Simulation summary

MnPdPt4 in C2/m | BLYP (remark: not the ground state; doubtful: it includes the strain energy of another functional's geometry) | ΔH_mix relative to MnPt5 (C2/m) and MnPd5 (C2/m): -2.560 meV per atom